formula; system; functional; remark; shift in the oxygen 1s binding energy from its average in the interior of the monoclinic HfO₂ in the structure without the defect [eV]
amorphous SiO₂ with a monoclinic HfO₂(001) overlayer; "O atom (bonded to 1 Si at 1.61 Å and 1 Hf at 1.98 Å with an angle of 124°; 3.6 Å from the defect's centre; 0.1 Å into the amorphous SiO2 from the interface) at an O vacancy (charge -2; 1.8 Å into the monoclinic HfO2 from the interface) in a stack"; HSE06 ΔSCF; "atoms' shifts narrowly missed their lab check; one small model of the interface; includes this model's interface dipole"; -0.44